DFT results

formula & space group & system & method & remark & top zone-centre optical mode [1/cm] \\
\hline
C2 Ge4 Pb1 Si5 & Cm, monoclinic & - & PET-OMat-S (machine-learned potential) & without LO-TO splitting & 727 \\
MoSTe & R3m & at 2 GPa & PBE+D3(BJ) & without LO-TO splitting & 420 \\
Ca1 O6 Sn2 Sr1 & Fm-3m, cubic & - & rigid-ion Morse (force field) & without LO-TO splitting & 911 \\
Al1 Ga1 In1 O6 Sc1 & R3, rhombohedral & uniaxial strain ε = -1.5% along [0001] & SevenNet-0+D3(BJ) (machine-learned potential) & without LO-TO splitting & 660 \\